DFT results

the reaction W(C6H6)2(g) + 18 CH3CH2OH(g) → W(s) + 18 CH3CHO(g) + 12 CH4(g) by RPBE//rev-vdW-DF2 (remark: this method missed its lab check, putting depositions too far uphill) → electronic energy of reaction -2.95 eV, ΔG_rxn (200 °C, each gas at 1 bar) -13.35 eV, ΔG_rxn (300 °C, each gas at 1 bar) -15.09 eV, ΔG_rxn (400 °C, each gas at 1 bar) -16.83 eV